Simulation summary

[r2SCAN] ordered Cd0.6Zn0.4S [C2]: theoretical widest band gap in the vicinity of the Fermi level = 1.871 eV, theoretical gap between the highest occupied and lowest unoccupied levels = 1.871 eV
[HSE06] scandium phosphide (Sc3P) [Pnma], point defect Mg_Sc (3-fold site), substitution level 1/24: N(E) within ~0.4 eV of EF = 0.554 states/eV per atom
[r2SCAN] periclase (MgO), point defect Hf_Mg, substitution level 1/27 (remark: doubtful): maximum site-projected spin moment = 0.800 Bohr magnetons
[r2SCAN] InNO2 [P3121]: bulk modulus B = 22 GPa
[MS1] ZrNCl, point defect C_N in a sheet, substitution level 1/8 (remark: doubtful: the moment doesn't fit the electron count, so bands are partly filled on this k-mesh): total spin magnetic moment of the cell = 0.775 Bohr magnetons, maximum site-projected spin moment = 0.214 Bohr magnetons
[HSE06] Mg8Au3Sn2 intermetallic [Cmmm], (010) surface plane, 13.7-Å-thick slab: electron work function = 4.47 eV
[PBEsol] titanium cobalt germanide (TiCoGe) [P63mc], (10-10) surface plane, 10.3-Å-thick slab: N(E) within ~0.2 eV of EF = 1.094 states/eV per atom
[HISS] strontium iridium palladium oxide (Sr2IrPdO6) [P-1], neutral point defect Li_i, cell size N_atoms = 30: total spin magnetic moment of the cell = 8 Bohr magnetons, maximum site-projected spin moment = 1.443 Bohr magnetons
[mBEEF] yttrium indium gallium nitride (YInGaN3), (100) surface slab, ~11 Å thick, indexed on the ordered crystal's axes, outermost N replaced by Sb: ionization potential = 4.49 eV
[LDA] Fe3Sn7 intermetallic [Im-3m]: theoretical gap between the highest occupied and lowest unoccupied levels = 0.000 eV
[r2SCAN+rVV10] BaAgAuSnSe4 [C2], neutral point defect Ag_i, 32 atoms per supercell, pure elements as reference: formation energy E_f = 1.26 eV
[BEEF-vdW] indium aluminum antimonide (In6AlSb7) [Cm], point defect Pb_In (site 4 of 6), substitution level 1/18 (remark: doubtful): total spin magnetic moment of the cell = 0.370 Bohr magnetons, maximum site-projected spin moment = 0.030 Bohr magnetons
[HSE06] purple plague (AuAl2), point defect Zn_Al, substitution level 1/16: N(E) within ~0.4 eV of EF = 0.261 states/eV per atom
[rev-vdW-DF2] SrAg2GaSn intermetallic [Imm2], neutral point defect Ag_Ga, cell size N_atoms = 25: N(E) within ~0.4 eV of EF = 0.420 states/eV per atom
[HSE06] Y2NiZnO6 [R-3]: average volume per atom = 10.7 Å^3/atom
[HSE06] Cu10Sn3 [P63/m], Bi substituting for Sn, 1 in 6: N(E) within ~0.4 eV of EF = 0.189 states/eV per atom
[rVV10] palladium tin sulfide (PdSnS4) [C2/m], neutral point defect S_i, 36 atoms per supercell, pure elements as reference: formation energy E_f = 1.42 eV
[r2SCAN+rVV10] ordered MoSe1.5Te0.5 [Imm2], point defect Bi_Mo (site 2 of 3), 25% Bi-doped: lattice parameter a = 3.486 Å, unit-cell parameter b = 26.35 Å, c-axis lattice parameter = 6.308 Å, average bond length at the dopant site (6 nearest neighbors) = 2.833 Å, change in average atomic volume = 9.429 %
[rev-vdW-DF2] tantalum chromium nitride (TaCrN) [P31m], point defect O_N (site 2 of 2), substitution level 1/9: N(E) within ~0.4 eV of EF = 0.763 states/eV per atom
[mTASK] RhSbS(001) slab [P213], 12.0-Å-thick slab: electron affinity (EA) = 4.06 eV
[TASK] PdAg3 intermetallic [Pmmn], (100) surface plane, 7.0-Å-thick slab: theoretical energy gap = 0.00 eV
[PBEsol] gallium aluminum nitride (GaAl6N7) [Imm2]: total (electronic + ionic) dielectric constant = 8.7
[WC] Sr2Rh intermetallic, (111) surface slab, ~8 Å thick, outermost Sr replaced by Na: ionization potential = 3.16 eV
[HSE06] fergusonite YNbO4 [C2/c], Mn substituting for Nb, 1 in 4: ΔE_sub = 6.53 eV